DFT results

ωB97M-V//ωB97X-D3(BJ) run on gaseous Fe(CO)3(NCMe), name: (acetonitrile)tricarbonyliron finished: Fe 3d weight in the hole orbital created by vertical ionization = 59 %, C 2p weight in the hole orbital created by vertical ionization = 20 %, O 2p weight in the hole orbital created by vertical ionization = 15 %, root-mean-square orbital radius r_rms of the electron removed by vertical ionization = 1.6 angstrom
RPBE run on Li2PtGa (F-43m) (remark: not checked against measurements) finished: product of bulk resistivity and electron mean free path, ρ₀λ, for constant mean free path = 9.02 ×10⁻¹⁶ Ω m²
PBE0-D3(BJ)/SMD//B3LYP-D4 run on reaction of water with GeH(GeH3)2-H (a cluster model for germanium) that breaks the Ge-H bond in aqueous solution, model with 4 extra explicit waters, reacting directly in pure water without forming an adduct (remark: this method missed its lab check) finished: Gibbs free energy of the reactant complex relative to the separated reactants at 25 °C = 20.7 kJ mol⁻¹, ΔG(separated reactants → TS) at 25 °C for Ge–H rupture accompanied by Ge–O formation and 5 H transfers = 178.1 kJ mol⁻¹, ΔG(separated reactants → product complex) at 25 °C = 28.5 kJ mol⁻¹
HSE06 ΔSCF run on SiO2/Si(001) (model 2), Si atom (bonded to 3 O at 1.61 to 1.62 Å and 1 Si at 2.43 Å; 1.3 Å from the defect's centre; 4.4 Å into the amorphous SiO2 from the interface) at an O vacancy (charge 0; 3.9 Å into the amorphous SiO2 from the interface) in a stack (remark: atoms' shifts narrowly missed their lab check; one small model of the interface; the frozen core made Si's shifts 12% too large in test molecules; includes this model's interface dipole) finished: Si 2p core-level binding-energy shift ΔE_B from the average peak position inside the pristine silicon = 3.23 eV
transition-state theory on optB88-vdW//r2SCAN+rVV10 run on TiN(100) (clean surface), reaction [C2H5O]* + Ru(dmbd)(CO)3 → [C2H5O]Ru(dmbd)(CO)2* + CO (Ru(dmbd)(CO)3 = tricarbonyl(2,3-dimethylbutadiene)ruthenium) at a full inhibitor layer of ethanol (bound by EtOH → C2H5O* + ½ H2; 6.7 per nm²), less one molecule per cell,, 1.78 nm² surface unit cell, gas-phase pressure of 10 Pa (remark: not checked against measurements; a higher saddle may lie on the way; an unconfirmed saddle; its electronic state is in doubt; with estimated vibrations) finished: log10 of the rate constant from the adsorbed state in s⁻¹ at 250 °C = -13.8
rev-vdW-DF2//r2SCAN+rVV10 run on LaF3 surface with (0001) orientation, reaction La(HCOO)2* + F* + HCOOH(g) → La(HCOO)3* + HF(g) at a top La atom (originally bonded to 9 F), cell area 1.33 nm² (remark: not checked against measurements) finished: ΔE of ligand uptake = 0.04 eV
r2SCAN on HSE06 geometries run on Si2N2O (Cmc21), point defect Ti_Si, charge -2, spin 1, about C1 symmetry, nucleus: Si with 1 O at 1.64 Å and 3 N at 1.64 to 1.75 Å, 3.01 Å from the atom with the most spin (remark: this charge is never the stable one; the ground state is unsure) finished: spin density integrated over the atom's Voronoi cell = 0.013 electrons
ωB97M-V//ωB97X-D3(BJ) run on the gas-phase ion-pair formation e⁻ + Co(PF3)3 → Co(PF3)2⁺ + PF3⁻ + e⁻ (remark: not checked against measurements) finished: minimum energy thermochemically required for the reaction at 0 K = 8.28 eV
r²SCAN run on amorphous In-Ga-Zn oxide (In:Ga:Zn = 1:3:6), O atom (bonded to 1 In, 1 Ga and 1 Zn; 3.39 Å from the defect) at interstitial H (charge -1; as H on metal; nearest metals Ga at 1.7 Å, Zn at 1.8 Å, Ga at 2.2 Å, Ga at 2.6 Å and In at 3.5 Å) (remark: not checked against measurements; a learned potential made the glass; usually not the lowest form at this charge; without the cell's charged background, about 0.2 eV higher per unit of positive charge; with the core hole its sign may differ) finished: initial-state ΔBE(O 1s) vs. the O mean in the defect-free film = -0.36 eV, defect-induced initial-state shift in the O 1s binding energy of the same atom = -0.17 eV
r²SCAN run on interstitial O2 in amorphous In-Zn-O (In:Zn = 1:1) (remark: a learned potential made the glass; not checked against measurements, and a related check on crystals missed) finished: standard deviation σ of the (0/-2) transition energy level over sites adjoining voids = 0.31 eV, standard deviation σ of the (-1/-2) transition energy level over sites adjoining voids = 0.24 eV
r2SCAN+rVV10 run on monoclinic Hf0.5Zr0.5O2 (P21/c) alloyed with Si at 6.25% of the metal sites, in-plane lattice fixed to the polar phase's (001) plane at +1% biaxial strain, most stable orientation of this phase, one Hf15Zr15Si2O64 special quasirandom structure finished: ⟨Z*⟩ of Si = 4.09 e, ⟨Z*⟩ of Hf = 5.15 e, ⟨Z*⟩ of Zr = 5.23 e, ⟨Z*⟩ of O = -2.56 e
r²SCAN run on amorphous In-Zn-O with In:Zn = 1:3, O atom (bonded to 4 Zn; 3.89 Å from the defect) at an O vacancy (charge 0; the missing O was bonded to 2 In and 2 Zn; nearest metals In at 1.7 Å, Zn at 2.3 Å, In at 2.5 Å, Zn at 2.6 Å and Zn at 3.1 Å) (remark: not checked against measurements; a learned potential made the glass; it may ionize in a larger cell; includes a lasting rearrangement of the glass; with the core hole its sign may differ) finished: initial-state ΔBE(O 1s) vs. the O mean in the defect-free film = -0.38 eV, defect-induced initial-state shift in the O 1s binding energy of the same atom = -0.22 eV
r²SCAN run on amorphous InGaZnO4, O atom (of a hydroxyl; neighbours Ga at 1.88 Å (which has 4 O), Ga at 2.06 Å (6 O), In at 2.57 Å (6 O); H at 1.015 Å; 1.01 Å from the defect) at interstitial H (charge -1; as a hydroxyl; nearest metals Ga at 2.4 Å, Ga at 2.5 Å, Ga at 2.7 Å, In at 2.8 Å and Ga at 2.9 Å) (remark: such values missed their lab check; a learned potential made the glass; it may ionize in a larger cell; metals trap two of the electrons, and in HSE06 such forms are almost never as stable as charge +1) finished: ¹⁷O quadrupole coupling C_Q (eQV_zz/h) = 4.60 MHz, asymmetry parameter η of the electric field gradient tensor = 0.62
PBE0-D3(BJ) run on gas-phase reaction [GaH2(SMe)]2 → 2 GaH2(SMe) (remark: not checked against measurements) finished: 298 K dissociation enthalpy = 151.6 kJ mol⁻¹, entropy of reaction at 298 K and 1 bar = 187 J/(mol K)
rev-vdW-DF2 on r2SCAN+rVV10 geometries run on densified vitreous SiO2, one HF molecule, lowest-energy site in one cell, centered 2.6 Å from the nearest atom of the pristine glass, shortest contact H–O 1.85 Å (remark: not checked against measurements; the glass is a bond-switching model) finished: solution energy (relative to the free gas, negative if bound) = -0.35 eV
r2SCAN+rVV10 run on one Zr atom on unsupported monolayer h-BN with a four-atom pore (one B and its three neighbours missing) (remark: this method missed its lab check) finished: adsorption energy at the most stable site, relative to the isolated atom (positive = bound) = 3.83 eV, energy at the most stable site relative to bulk Zr = 2.13 eV, energy change from an adatom on the pristine sheet to the most stable site = -2.81 eV
harmonic transition-state theory on rev-vdW-DF2 run on the reaction CH3C(CH)C(CH2)(CH3)O* → CH3C(C)C(CH2)(CH3)O* + H* on Ru(0001) (remark: this method missed its lab check on barriers) finished: 200 °C forward rate constant, log10(k/s⁻¹) = 12.9, 300 °C forward rate constant, log10(k/s⁻¹) = 13.0, 400 °C forward rate constant, log10(k/s⁻¹) = 13.1, lg(k_rev/s⁻¹) at 300 °C, site-normalised, unit coverages = 7.5
r2SCAN+rVV10 run on clean NiSi(010) (Pnma setting, b the shortest axis), surface Si atom (bonded to 4 Ni and Si, and to N of the adsorbate; level with the adsorbate-free surface's top heavy atom) beside intact adsorbed Co(CO)3(NO), adsorbed at an areal density of 0.89/nm² (remark: the thin slab distorts; the surface is metastable, as it has a lower form; partly dissociated, with a bond stretched by over 18%; a bond of the surface opens) finished: smallest bond length d(Si–Ni) = 2.26 angstrom, longest Si-Ni bond distance = 2.37 angstrom, Si–Si bond length = 2.54 angstrom, surface–adsorbate Si–N bond length = 1.83 angstrom
B3LYP-D4/C-PCM with no outer waters run on [Mg(SO4)(H2O)5] species in an aqueous medium, octahedral, singlet, ligand bound by 1 sulfuryl O; ligand, in any protonation state: sulfate finished: bond length from Mg to the ligand's sulfuryl O = 2.045 Å, shortest Mg–O(water) distance = 2.091 angstrom, longest Mg–water bond distance = 2.107 angstrom
RPBE//rev-vdW-DF2 run on Si3H8(ads) → SiH3SiH2SiH2(ads) + H(ads) on MoSi2(112) (tetragonal, Si termination, O precoverage 12.1 nm⁻²), A = 1.24 nm² (remark: the layer has a lower arrangement that the search missed; the surface itself rearranges; may include a further rebuilding of the surface; the saddle is mainly another motion than the bond's breaking; it binds differently on the clean surface) finished: difference in gas-referenced transition-state energy between the covered and clean surfaces (covered − clean) = 0.43 eV
r2SCAN+rVV10 run on Si(100)-(2×1) passivated with one F per dimer atom (two per dimer), etch step (*Si)2(*SiF)Si• + Cl2(g) → (*Si)2(*SiF)SiCl + Cl(g) (the dangling bond taking Cl from Cl2), cell area 1.18 nm² (remark: other bonds change too; without the halogen atom's spin-orbit coupling) finished: zero-point correction to ΔE_r, non-interacting reactants to non-interacting products = 0.01 eV
LAK + Boltzmann transport run on silicon-terminated (110) surface of C49 ZrSi2, flat and clean, (Zr) subsurface layer 0.52 Å below the top layer as cut, p(1×1) cell (remark: the same calculation in r2SCAN missed its lab check on pure metals; a lower electronic state was found but not used) finished: complement of the specularity parameter, 1 - p (0 for specular scattering) = 0.707, resistivity size-effect coefficient per surface, Δρ × t, thick-film limit, average over current directions = 40.97 μΩ cm nm, resistivity increase due to surface scattering times film thickness, per surface, for thick films carrying current along [001] = 23.54 μΩ cm nm, resistivity increase due to surface scattering times film thickness, per surface, for thick films carrying current along [1-10] = 58.43 μΩ cm nm, diffuse scattering fraction 1 - p before relaxation (0 for specular scattering) = 0.688, fully diffuse value of one surface's contribution to (ρ − ρ_0)d in a thick film = 57.98 μΩ cm nm
r2SCAN-D4//ωB97X-D3(BJ) run on gas-phase ion-pair formation e⁻ + GaMe(NEt2) → GaMe⁺ + NEt2⁻ + e⁻ (remark: not checked against measurements) finished: minimum energy thermochemically required for the reaction at 0 K = 8.67 eV
rev-vdW-DF2//r2SCAN+rVV10 run on clean, fully strained Si0.75Ge0.25(001)-2×1, lattice-matched in plane to Si (strain −1.0%), reaction SiH4(g) → SiH3* + H* (dissociative adsorption; SiH3 goes to the Ge atom and H to the Si atom) at the two atoms of one dimer (bare Si and bare Ge), surface supercell of 2.36 nm² (remark: not checked against measurements; one random arrangement of the alloy) finished: adsorption energy before reaction (negative if bound) = -0.38 eV, reaction energy with the separated reactants as the zero of energy, to the product = -1.60 eV